Computed values

When Ba₃SrTaNbO₉ (P3m1) is calculated with HSE, the calculated Eg (direct) is 4.808 eV.
When WMo₃SSe₇ (P3m1) (at 3 GPa) is calculated with HSE06+D3(BJ), the calculated Eg (direct) is 1.520 eV.
When Hf₃GeO₈ (C2/m) is calculated with DD-r2SCANH, the calculated Eg (direct) is 5.000 eV.
We ran MGGAC on SnPtS₂Se₂ (C2/m) and found that its calculated Eg (direct) is 1.574 eV.
We ran evGW0@r2SCAN on BaSrCaF₆ (Imm2) and found that its calculated Eg (direct) is 10.56 eV.
When SrCu₂O₂ (I4₁/amd) (+2% uniaxial strain along [001], other dimensions held) is calculated with PBEsol+D3, the calculated Eg (direct) is 1.640 eV. In the lab, SrCu2O2 (I41/amd) shows a band gap of 3.2 eV (p-type).
We ran RS-DDH on InAl3P2Sb2 (Cm) (-1% biaxial strain in the (001) plane) and found that its calculated Eg (direct) is 1.631 eV.
When HgS (Pmmn) is calculated with r²SCAN, the calculated Eg (direct) is 0.312 eV. Experimentally, HgS (red HgS, P3121) has a band gap of 2.1 eV.
When CuAu-ordered CuInS2 (P-4m2) is calculated with HSE, the calculated Eg (direct) is 1.251 eV and the orientationally averaged effective hole mass (harmonic average) is 0.383 m0. In the lab, CuInS2 (I-42d) shows a band gap of 1.54 eV (direct). In the lab, CuInS2 (roquesite, I-42d) shows a hole mass of 1.3 m_e (Hall effect).
When HfZrCo2As2 (P-4m2) is calculated with revPBE0, the calculated Eg (direct) is 2.553 eV.
When GaAl₇Sb₈ (P3m1) is calculated with DFT-LDA, the calculated Eg (direct) is 0.475 eV.
We ran HSE on Rb₄Au₄Se₂TeS (Imm2) (at 2 GPa) and found that its calculated Eg (direct) is 2.999 eV.